Calculated properties

| Crystal | Symmetry | System | Functional | Remark | Result |
|---|---|---|---|---|---|
| Ti2MoW3Al10 | P4mm | - | PBE | - | density of states N(E) averaged over approximately EF ± 0.4 eV 0.551 states/eV per atom |
| ZnScGaC2 | P-4m2 | - | PBEsol | - | ρ_calc 4.969 g/cc; mean nearest-neighbour (NN) spacing 2.212 Å; a 3.706 Å; unit cell dimension c 4.966 Å; mean distance between the zinc site and the 4 closest atoms 2.199 Å |
| HfNb3 | P2/m | - | PBEsol | - | mean atomic volume 18.3 A^3/atom |
| ordered W0.5Mo0.5O3 | P2_1 | -3% (001) biaxial strain | rSCAN | doubtful | electron effective mass m* 0.37 m_0 |